When BaZn₂O₃ (barium zinc oxide) in Cmc2₁, orthorhombic is calculated with TASK, the calculated smallest vertical gap minus fundamental gap at the TASK level is 0.00 eV.